Simulation summary

When the reaction Sn-O + HCl → Sn-Cl + H-O of one molecule with one Sn-O bond in SnO2 in the amorphous state (in the reaction product formed at one typical 2.05 Å bond, where the attacked Sn had 6 O ligands and the departing O bound 3 Sn at 102° and 130° to that bond) is calculated with r²SCAN+rVV10 (remark: a learned potential made the glass; other bonds change too; the molecule falls apart with no barrier), the d(Sn–O) between the attacked and leaving atoms is 3.08 Å, the r(Sn_attacked–Cl_molecule) is 2.52 Å, the distance of the transferred hydrogen atom from the molecule's chlorine atom is 3.04 Å and the distance of the transferred hydrogen atom from the leaving oxygen atom is 1.02 Å.